Computed values

Within DFT-PBEsol, HgBe3S2Te2 [Cm] is found to have a ΔEf of -0.52 eV/atom. Within PET-OMat-S (machine-learned potential), Fe2CoNiPd4P4 [I-42m] is found to have a ΔEf of -0.58 eV/atom.